First-principles data

Calculations on valence-band holes in cubic Ca4P6N12S [No. 217] with HSE06 + spin-orbit coupling yield a highest power factor over relaxation time (300 K) of 17 ×10¹⁰ W/(m K² s), a highest power factor over relaxation time (600 K) of 29 ×10¹⁰ W/(m K² s) and a highest power factor over relaxation time (900 K) of 33 ×10¹⁰ W/(m K² s).
Calculations on conduction electrons in orthorhombic RbY2CuS4 [No. 63] with HSE06 + spin-orbit coupling yield a highest power factor over relaxation time (300 K) of 5.1 ×10¹⁰ W/(m K² s), a highest power factor over relaxation time (600 K) of 15 ×10¹⁰ W/(m K² s) and a highest power factor over relaxation time (900 K) of 24 ×10¹⁰ W/(m K² s).